First-principles data

Q: What does rev-vdW-DF2 give for the band of the Si-O stretch of O bonded to Ru and Si (the lower in wavenumber of 2 such; one mode per cell) at the reacting site after the step O-H* + O-Ru(EtCp)* → (O)2Ru* + EtCpH (earlier: Ru(EtCp)(dmpd) binds at O-H and loses dmpd as Hdmpd; dmpd = 2,4-dimethylpentadienyl) on amorphous SiO₂ with 4.1 OH/nm² (in-plane cell area of 1.5 nm²) (remark: such values missed their lab check in r2SCAN+rVV10; one small patch, and a learned potential made the glass; the product may have lower forms)?
A: The harmonic frequency is 907 1/cm.